Calculated properties

[PBEsol] YIr2B2 (010) surface in No. 70, 6.9 Å film: D(E) averaged from about 0.2 eV below to about 0.2 eV above EF = 0.506 states/eV per atom
[HSE06] Ti3Nb3Ge2Si (10-10) surface in No. 189, 17.7 Å film: D(E) averaged from about 0.2 eV below to about 0.2 eV above EF = 0.344 states/eV per atom
[PBEsol] NbW2 (010) surface in No. 65, 13.5 Å film: D(E) averaged from about 0.2 eV below to about 0.2 eV above EF = 0.671 states/eV per atom
[LDA] PtSn4 in No. 125 (remark: doubtful): D(E) averaged from about 0.2 eV below to about 0.2 eV above EF = 0.437 states/eV per atom
[vdW-DF3-opt1] PtAu3, (11-20) film, about 7 Å thick ({110} on the underlying cubic axes), with Pd for the outermost Au: D(E) averaged from about 0.2 eV below to about 0.2 eV above EF = 1.032 states/eV per atom
[HSE06] W4AlSe8 (001) surface in No. 216, 10.1 Å film: D(E) averaged from about 0.2 eV below to about 0.2 eV above EF = 0.328 states/eV per atom
[SOGGA] Mg2Sc3Pd4, (0001) film, about 9 Å thick (on the ordered crystal's own axes), with Zr for the outermost Sc: D(E) averaged from about 0.2 eV below to about 0.2 eV above EF = 0.923 states/eV per atom
[r2SCAN] Co2Pd3Ni (11-20) surface in No. 156, 7.9 Å film: D(E) averaged from about 0.2 eV below to about 0.2 eV above EF = 0.954 states/eV per atom, DOS spin polarization near EF = -60.45 %, largest atomic spin magnetic moment = 2.206 μB
[HSE06] Ti2GaC (11-20) surface in No. 160, 4.6 Å film: D(E) averaged from about 0.2 eV below to about 0.2 eV above EF = 0.529 states/eV per atom
[HISS] Pd5Sn2 in Ibam, (110) surface, 11.5 Å film: D(E) averaged from about 0.2 eV below to about 0.2 eV above EF = 0.324 states/eV per atom
[PBEsol] NbW (001) surface in No. 129, 6.5 Å film: D(E) averaged from about 0.2 eV below to about 0.2 eV above EF = 1.784 states/eV per atom
[r²SCAN+SOC] Ru2AgCu3 in Amm2, (110) surface, 4.4 Å film: D(E) averaged from about 0.2 eV below to about 0.2 eV above EF = 0.711 states/eV per atom
[OFR2] HfTiSi in No. 189: D(E) averaged from about 0.2 eV below to about 0.2 eV above EF = 0.498 states/eV per atom
[HSE06] Sc2IrAg in Fm-3m: D(E) averaged from about 0.2 eV below to about 0.2 eV above EF = 0.431 states/eV per atom, ⟨vF⟩ = 5.976 10⁵ m/s
[r²SCAN+rVV10] TaSe2 in P-6m2, sheet, 2 layers: D(E) averaged from about 0.2 eV below to about 0.2 eV above EF = 0.774 states/eV per atom
[r2SCAN] Ag4Zn5, (100) film, about 8 Å thick ({110} on the underlying cubic axes), with Au for the outermost Ag: D(E) averaged from about 0.2 eV below to about 0.2 eV above EF = 0.342 states/eV per atom